We ran PBEsol on intermetallic PdNi2CuIn2 (No. 65) and found that its density of states within about 0.2 eV of the Fermi level is 0.695 states/eV per atom. We ran mBEEF on intermetallic Zr5Ru4In (No. 123) (-1.2% strain applied along the [100] axis) (remark: doubtful) and found that its density of states within about 0.2 eV of the Fermi level is 0.366 states/eV per atom.